{"formula": "Zn2Sn2GeO8 (100) surface", "sg": "C2/m", "case": "film thickness 5.2 Å", "xc": "AM05", "computed band gap [eV]": 2.2}
{"formula": "Sc2PdCu2", "case": "(110) surface slab, thickness ≈ 12 Å, indices referred to the ordered cell", "xc": "HSE06 hybrid DFT", "computed band gap [eV]": 0.0}
{"formula": "V3Se4", "sg": "C2/m", "xc": "HSEsol", "remark": "not the ground state", "computed band gap [eV]": 0.0}
{"formula": "CaAuAgIn (110) surface", "sg": "F-43m", "case": "film thickness 9.8 Å", "xc": "SG4", "computed band gap [eV]": 0.0}